Simulation summary

According to r2SCAN+rVV10, SiO$_{1.042}$N$_{0.639}$ glass (remark: a learned potential made the glass; the cells have voids) has a Cahill-Pohl minimum thermal conductivity at 300 K of 1.4 W/(m K), a Cahill-Pohl minimum thermal conductivity at high temperature of 1.8 W/(m K), a longitudinal speed of sound of 8.13 km/s and a transverse speed of sound of 4.68 km/s.